r2SCAN meta-GGA predicts that Sn at the Σ3 (111)[1-10] symmetric tilt grain boundary in fcc Ir (one solute atom per 0.77 nm²) (remark: not checked against measurements) has a solute segregation energy at the fracture surface, lowest-energy site of both surfaces, relative to a substitutional site in bulk Ir (negative means attraction to the surface) of -2.10 eV.
r2SCAN meta-GGA gives Al at the coincidence interface of Ir(111) with Al-terminated α-Al2O3(0001) (area per solute 0.77 nm², supercell with 3:1 surface cells, rotation angle 30°, in-plane strains in Al2O3 of -1.1% and -1.1%) (remark: not checked against measurements; an idealized interface, with no sites tried inside the Al2O3; the cell's two interfaces act on each other across the thin layer) a free-surface segregation energy of a solute from a substitutional site in bulk Ir to the Ir fracture surface (negative if bound) of -0.41 eV.